Calculated properties

Compound; Symmetry; System; Theory; Remark; Result
aqueous-phase oxidation of Si(OH)F2-GeH3 (a model cluster for SiGe) with H2O2 at the Si-Ge bond; -; 3 further explicit waters, etchant at 1 mol/L, multistep oxidation; PBE0-D3(BJ)/SMD//B3LYP-D4; this method missed its lab check; "Gibbs energy of the reactant complex relative to the separated reactants (25 °C) 19.4 kJ/mol; Gibbs energy of the intermediate relative to the separated reactants (adduct, 25 °C) 43.8 kJ/mol; Gibbs energy of the second transition state relative to the separated reactants (Ge-O forms, Si-Ge breaks, O-O breaks and H transfer, 25 °C) 54.4 kJ/mol; Gibbs energy of the product complex relative to the separated reactants (25 °C) -441.0 kJ/mol"
RuAl; Pm-3m, cubic; bismuth diffusion by exchange with a vacancy, on Ru's site, paired with a vacancy of Ru, rich limits set by the pure elements or spontaneous vacancies, ignoring other compounds; RPBE on r2SCAN geometries; "the same calculation in r2SCAN missed its lab check; may not be converged with the cell's size; an upper bound; diffusion in real samples may be far faster"; "activation energy of diffusion with equilibrium vacancies (Ru-rich) 3.61 eV; activation energy of diffusion with equilibrium vacancies (Al-rich) 2.34 eV"
a-HfO2/a-InGaZn4O7 stack; -; "Hf atom (bonded to 6 O at 1.98 to 2.15 Å; 2.5 Å from the defect's centre; 1.2 Å into the amorphous HfO2 from the interface) at an O vacancy with added H (charge +3; 1.0 Å into the amorphous HfO2 from the interface) in a stack"; PBEsol ΔSCF on HSE06 geometries; "atoms' shifts narrowly missed their lab check; one small model of the interface; includes a wider rearrangement of the stack; atoms move off their sites; the passivant doesn't stay bonded at the defect; the frozen core made Hf's shifts 21% too large in test molecules"; "core-level Hf 4f binding-energy shift (relative to the mean line inside the amorphous HfO2 without the defect) 0.14 eV; initial-state part of the Hf 4f shift (relative to the mean line inside the amorphous HfO2 without the defect) 0.09 eV; final-state (screening) part of the Hf 4f shift (relative to the mean line inside the amorphous HfO2 without the defect) 0.05 eV"
bare Pd(111) surface; -; "C atom (in C2H6N; bonded to 3 H and N; one of 2 alike) of the adsorbed product of the step Ti(NMe2)4 → Ti(NMe2)3* + NMe2*, coverage 0.95 per nm²"; r2SCAN ΔSCF on r2SCAN+rVV10 geometries; "not checked against measurements; the product may have lower forms"; "core-level C 1s binding-energy shift (relative to C bonded to 3 H and N in gaseous Ti(NMe2)4, a mean over 8 such atoms, after adding the adsorbate-free surface's work function) -0.55 eV; initial-state part of the C 1s shift (relative to C bonded to 3 H and N in gaseous Ti(NMe2)4, a mean over 8 such atoms, after adding the adsorbate-free surface's work function) 1.85 eV; final-state (screening) part of the C 1s shift (relative to C bonded to 3 H and N in gaseous Ti(NMe2)4, a mean over 8 such atoms, after adding the adsorbate-free surface's work function) -2.40 eV"
bare NiSi(010), in the setting Pnma, whose b is the shortest axis; -; "surface Ni atom (bonded to 4 Si, and to I and Ti of the adsorbate; 0.2 Å above the adsorbate-free surface's top heavy atom) beside intact adsorbed TiI4, coverage 0.89 per nm²"; r2SCAN ΔSCF on r2SCAN+rVV10 geometries; "its lab check passed, but had no case like this; the thin slab distorts; the surface is metastable, as it has a lower form; partly dissociated, with a bond stretched by over 18%; its calibration, in a metal, may not carry over; at best metastable, as a reacted form is lower"; core-level Ni 2p3/2 binding energy (from the Fermi level, calibrated to one measured line) 853.11 eV
wurtzite AlN; P63mc; Ca on Al's site next to interstitial H, net spin 0 μB at charge 0 and 1 μB at charge -1, in a metastable form at charge -1; DD-r2SCAN; "one charge is never the lowest (negative U); such values missed their lab check"; relaxation energy (charge 0, from the geometry of charge -1) 3.73 eV
dimerized Ge(100)-(2×1), θ(H) = 1 ML, one H on every dimer atom; -; "reaction Ge-H* + Si2Cl6 → Ge-Si(SiCl3)Cl2* + HCl (ligand exchange on a hydrogen-ended surface; SiCl3 = trichlorosilyl), 1.28 nm² cell"; transition-state theory on r2SCAN+rVV10; not checked against measurements; "log10 of the rate constant of crossing the barrier in s⁻¹ (from the adsorbed state, 300 °C) -0.9; log10 of the rate constant of crossing the barrier in s⁻¹ (from the adsorbed state, 400 °C) 1.2"
reaction H2O2* → 2 OH* on Ir(111) precovered with 1.9 (MeCp) per nm²; -; 1.61 nm² cell; harmonic transition-state theory on RPBE//rev-vdW-DF2; no saddle was found on the path; "log10 of the forward rate constant in s⁻¹ (200 °C) 13.0; log10 of the forward rate constant in s⁻¹ (300 °C) 13.0; log10 of the forward rate constant in s⁻¹ (400 °C) 13.1; log10 of the backward rate constant in s⁻¹ (300 °C, per site at unit coverages) -6.6"
Si; Fd-3m, cubic; arsenic on the silicon site at the undissociated screw dislocation, Burgers vector 1/2⟨110⟩, line along ⟨110⟩, core structure: glide set, reconstructed with a double period, one defect per 15.4 Å of line; r²SCAN; this method missed its lab check; "binding energy to the dislocation (positive if they attract, Fermi level 0.21 eV above the valence band) 0.09 eV; binding energy to the dislocation (positive if they attract, Fermi level 0.57 eV above the valence band) 0.25 eV"
the reaction Al(CH3)2* + NiCl2* → Al(CH3)2Cl* + NiCl* on Al-terminated Ni2Al3(10-11); -; -; harmonic transition-state theory on rev-vdW-DF2; "this method missed its lab check on barriers; the saddle is only one stage's, and another may be higher; DFT didn't follow the whole path"; "log10 of the forward rate constant in s⁻¹ (200 °C, per site at unit coverages) 10.7; log10 of the forward rate constant in s⁻¹ (300 °C, per site at unit coverages) 10.9; log10 of the forward rate constant in s⁻¹ (400 °C, per site at unit coverages) 11.1; log10 of the backward rate constant in s⁻¹ (300 °C, per site at unit coverages) 9.8"
amorphous multicomponent oxide with In, Ga and Zn cations in a mole ratio of 1:3:2; -; "O atom (bonded to 1 Ga and 3 Zn; 2.95 Å from the defect) at an O vacancy holding one H (charge -1; as H on metal; the missing O was bonded to 2 Ga and 1 Zn; nearest metals Ga at 1.5 Å, Ga at 1.6 Å, Zn at 2.0 Å, Ga at 3.5 Å and Zn at 3.5 Å)"; r²SCAN; "not checked against measurements; a learned potential made the glass; metals trap two of the electrons, and in HSE06 such forms are almost never as stable as charge +1; without the cell's charged background, about 0.2 eV higher per unit of positive charge; with the core hole its sign may differ"; "initial-state O 1s binding-energy shift (relative to its element's mean in the defect-free film) -0.64 eV; initial-state O 1s binding-energy shift (relative to the same atom without the defect) -0.28 eV"
IrAl3; P63/mmc; Na3As-type structure, in tension along [2-1-10], other stresses relaxed; r²SCAN; -; lowest phonon frequency (over a small supercell's wavevectors without the translations, negative if imaginary, at 2.5% tensile strain) 1.67 THz
bare β-Ga2O3 (010) surface; -; Cl atom (bonded to Ga of the surface) of reacted AlCl3 (split into AlCl2 (on Ga and O) and Cl (on Ga)), coverage 0.73 per nm²; r2SCAN+rVV10; "the surface is metastable, as it has a lower form; other products may be lower"; "bond length Cl-Ga (to the surface) 2.14 Å; height above the adsorbate-free surface's top heavy atom 1.9 Å"
baddeleyite-type HfO2; -; substitutional nitrogen on the oxygen site neighboring substitutional tin on the hafnium site, charge +2, spin 1/2, on the O site with 3 Hf at a mean 2.08 Å, about C1 symmetry, nucleus: Hf with 7 O at 2.05 to 2.26 Å, 3.06 Å from the atom with the most spin; DD-PBE0 on HSE06 geometries; -; net spin on the atom (in its Voronoi cell) 0.005 electrons
amorphous In-Ga oxide (In:Ga = 1:1); -; "11 O atoms (those within 4 Å of the defect) at an O vacancy holding one H (charge +1; as H on metal; the missing O was bonded to 2 In and 1 Ga; nearest metals Ga at 1.7 Å, In at 2.2 Å, In at 2.3 Å, In at 3.6 Å and In at 3.7 Å)"; r²SCAN; "not checked against measurements; a learned potential made the glass; without the cell's charged background, about 0.2 eV higher per unit of positive charge"; mean initial-state O 1s binding-energy shift (relative to the same atoms without the defect) 0.13 eV
reaction Ru(PhEt)(chd)* → Ru(cyclo[CH2CHCHCHCHCH])(PhEt)* + H* on Ru(10-15) precovered with 11.8 H per nm²; -; 1.69 nm² cell, PhEt: ethylbenzene, chd: 1,3-cyclohexadiene; r2SCAN+rVV10//rev-vdW-DF2; "the same calculation in rev-vdW-DF2 missed its lab check on clean surfaces' barriers; the barrier may be too low, as DFT didn't follow the whole path"; energy of the transition state less that on the clean surface, both relative to the gas 1.83 eV
CoSi; P213; H trapped at a vacancy of Si, H next to 3 Co; RPBE on rescaled r2SCAN geometries; not checked against measurements; "binding energy of interstitial H to the vacancy (positive if they attract, without zero-point energy) 1.25 eV; binding energy of interstitial H to the vacancy (positive if they attract, with zero-point energy from r2SCAN) 1.26 eV"
polar orthorhombic (Pca21) ZrO2; -; (011) film at -2% biaxial strain, uniform polarization reversal with the polar and spacer layers swapping roles; LDA; "the same calculation in r2SCAN+rVV10 missed its lab check; real films switch at far lower fields"; "intrinsic coercive field from the path's steepest slope (forward) 9.1 MV/cm; intrinsic coercive field from the path's steepest slope (backward) 9.1 MV/cm"
B-doped silica glass with B/Si = 4/15 (simulated as Si30B8O72); -; one N2 molecule, at one cell's lowest site, centred 3.21 Å from the nearest atom of the undisturbed glass, closest contact N to B 3.11 Å; r2SCAN+rVV10; "not checked against measurements; the glass is a bond-switching model"; "solution energy (from the free gas, negative if bound) -0.32 eV; zero-point correction to the solution energy 0.02 eV"
out-diffusion of C at Si-terminated C49-TiSi2(021); -; axes a < c < b, 1.2 C atoms/nm², from its most stable site 2.37 to 4.73 Å deep to that up to 2.37 Å deep; RPBE on rescaled rev-vdW-DF2 geometries; "not checked against measurements; the real surface would probably be partly covered by its own adatoms; a lower route may have been missed; not the effective barrier, as the route passes a lower minimum that would trap the atom"; energy of the saddle point relative to the starting site (without zero-point energy) 1.74 eV
an O vacancy with added 2 F near the interface of amorphous Al2O3 on amorphous InGaZnO4; -; 6.4 Å into the amorphous InGaZnO4 from interface 1; r²SCAN; "one site in one model; the defect moves or rebonds away from this site; a lower structure may be missing; not checked against measurements"; binding energy (positive if bound) relative to 2 separate atoms of interstitial F 6.3 Å into the amorphous InGaZnO4 (Fermi level at the VBM of amorphous InGaZnO4) 0.61 eV
aqueous conversion of [Zr(C6H4NO2)(OH)(H2O)5]²⁺ (dodecahedral, singlet, ligand bound by 1 carboxyl O and 1 ring N) to [Zr(C6H5NO2)(OH)2(H2O)4]²⁺ (capped octahedral, singlet, ligand bound by 1 carboxyl O, protonated at ring N); -; "balanced by liquid water; ligand, in any protonation state: picolinate"; LC-ωPBE-D3(BJ)/SMD//B3LYP-D4 with no outer waters; not checked against measurements; standard Gibbs energy change at 25 °C 15.2 kJ/mol
gaseous Zn(Me-amd); -; name: (N,N'-dimethylacetamidinato)zinc; binary-encounter-Bethe (BEB) theory on Hartree-Fock orbitals with an ωB97M-V threshold; this method missed its lab check; peak total electron-impact ionization cross section 17.0 Å²
amorphous InGaO_x (In/Ga = 2/1); -; Ga atom (bonded to 5 O at 1.91 to 2.01 Å), defect-free, quenched sample 7; HSE06 on r2SCAN geometries; "such values missed their lab check; a learned potential made the glass"; quadrupole coupling C_Q of ⁷¹Ga 24.8 MHz
ScAl; Pm-3m, cubic; lithium diffusion by exchange with a vacancy, on Sc's site, paired with a vacancy of Sc, rich limits set by the pure elements or spontaneous vacancies, ignoring other compounds; optB86b-vdW on r2SCAN geometries; "the same calculation in r2SCAN missed its lab check; the whole cell distorts, so it may depend on the cell's size; an upper bound; diffusion in real samples may be far faster"; "activation energy of diffusion with equilibrium vacancies (Sc-rich) 2.79 eV; activation energy of diffusion with equilibrium vacancies (Al-rich) 1.84 eV"
CH3OH* → CH3O* + H* on Mo(110) already carrying 10.7 × 10¹⁴ O adatoms/cm²; -; 1.12 nm² cell; RPBE//rev-vdW-DF2; the layer has a lower arrangement that the search missed; "activation barrier from the adsorbed reactant 0.79 eV; energy of the transition state less that on the clean surface, both relative to the gas 0.41 eV"
NH-terminated TiN(111) (1 ML of NH on the sites of the next N layer); -; "C atom (in C2H5Zn; bonded to 2 H, C and Zn) of the adsorbed product of the step N-H* + ZnEt2 → N-ZnEt* + C2H6, coverage 1.08 per nm²"; r2SCAN ΔSCF on r2SCAN+rVV10 geometries; "not checked against measurements; an idealized termination; the product may have lower forms; the hole is probably overscreened in this small cell"; "core-level C 1s binding-energy shift (relative to C bonded to 2 H, C and Zn in gaseous ZnEt2, after adding the adsorbate-free surface's work function) -2.30 eV; final-state (screening) part of the C 1s shift (relative to C bonded to 2 H, C and Zn in gaseous ZnEt2, after adding the adsorbate-free surface's work function) -1.43 eV"
WO3; P2_1/c, monoclinic; interstitial arsenic; r2SCAN with HSE06 band edges; "a lower state may be missing; a charge may not be stable; an unsure finite-size correction; the host's gap is unsure"; "transition level above valence band (+5/+3) 1.37 eV; transition level below conduction band (+5/+3) 1.73 eV"
(0001) face of beta-Si3N4 carrying 6.0 NH2 sites and 6.0 NH sites per nm²; -; "band of the N-H stretch of weakly hydrogen-bonded NH bonded to two Si (the lower in wavenumber of 2 such; one mode per cell) at the reacting site before the step N-HfCl3* + NH3 → N-HfCl2(NH2)* + HCl (earlier: HfCl4 binds at N-H and loses Cl as HCl), 1.5 nm² cell"; r2SCAN+rVV10; -; "mean length of the stretching bonds 1.023 Å; Cartesian force constant between the bond's two atoms (along the bond) 37.6 eV/Å²; hydrogen-bond length from H to N 2.26 Å"
bixbyite In2O3; -; substitutional rhodium on the indium site, charge +2, spin 1, on the In site with 6 O at a mean 2.18 Å, about Ci symmetry, nucleus: O with 4 In at 2.10 to 2.29 Å, 3.99 Å from the atom with the most spin, mean of 2 alike; r2SCAN on HSE06 geometries; in a test radical the isotropic part was over 25% off the all-electron value; "isotropic ¹⁷O hyperfine coupling a -4.17 MHz; axial ¹⁷O hyperfine coupling b (A∥ = a + 2b) -1.79 MHz"
rutile TiO2; P4_2/mnm, tetragonal; substitutional molybdenum on the titanium site, net spin 2 μB at charge 0 and 3 μB at charge -1, in a metastable form at charge 0; HSE06; "the carrier changes its orbital on the way; depends on the cell's size; such barriers missed their lab check, and real ones can be far lower"; "classical capture barrier from the configuration-coordinate curves (electron capture at charge 0) 0.00 eV; Marcus capture barrier (electron capture at charge 0) 0.00 eV"
amorphous InZnO_x (In/Zn = 1/1); -; "Zn atom (bonded to 4 O; 3.47 Å from the defect) at an O vacancy with one H 4.2 Å away (charge +1; as H on metal; the missing O was bonded to 3 In and 1 Zn; the metals nearest to the vacant site are In at 2.0 Å, In at 2.3 Å, In at 2.5 Å, Zn at 2.6 Å and Zn at 2.6 Å)"; HSE06 on r2SCAN geometries; "such values missed their lab check; a learned potential made the glass"; quadrupole coupling C_Q of ⁶⁷Zn 22.3 MHz